{"formula": "Ge(110):H (1 H per top Ge)", "case": "etch step Br2(g) → Br (on a further Ge) + Br (on the site's own Ge), with the surface's Ge-Ge and Ge-Ge parted, and Ge-H formed (the first reaction of Br2 near the Ge-Ge chain bond of (*Ge)(*GeH)2GeH), 1.36 nm² slab model", "xc": "r2SCAN+rVV10", "remark": "not checked against measurements", "adsorption energy before reaction (negative if bound) [eV]": -0.37, "reaction energy (from the separated reactants to the product) [eV]": -0.71}